Simulation summary

Mn4Fe2PbAs (P-4m2) / DFT-PBEsol (remark: doubtful) / density: 10.27 g/cm³ / mean distance to the nearest neighbour: 2.478 Å / lattice constant a: 4.054 Å / lattice constant c: 6.034 Å / mean distance from the As site to its 8 nearest neighbours: 2.431 Å
MoCo3Si4 (R3), +1.5% biaxial strain in the (10-10) plane / DFT-r2SCAN / density of states within about 0.2 eV of the Fermi level: 0.700 states/eV per atom / energy relative to the unstrained cell: 5.953 meV/atom / mean in-plane stress, positive in tension: 5.383 GPa